{"formula": "m-HfO2", "case": "N–S complex (N_O–S_O), charge 0, spin 1/2, on the O site with 4 Hf at a mean 2.20 Å and the O site with 3 Hf at a mean 2.08 Å, about C1 symmetry, nucleus: Hf with 6 O at 2.04 to 2.25 Å and 1 N at 2.33 Å, 2.33 Å from the atom with the most spin", "xc": "HSE", "remark": "this charge is never the stable one; the isotropic part lacks core polarization", "principal component of A(¹⁷⁷Hf) with the smallest absolute value [MHz]": 44.1, "¹⁷⁷Hf A-tensor eigenvalue of intermediate magnitude [MHz]": 44.7, "¹⁷⁷Hf HFC principal value Aii (greatest in magnitude) [MHz]": 68.5}